Computed values

Ti3SiC2 (titanium silicocarbide) in P6_3/mmc, no. 194, point defect V_Ti (q = 0), the lowest of the inequivalent Ti sites, reconstructed, with one Si atom moved from its own site to a site of Ti, removed Ti referred to the pure element by r²SCAN (remark: not checked against measurements) -> defect formation energy 4.92 eV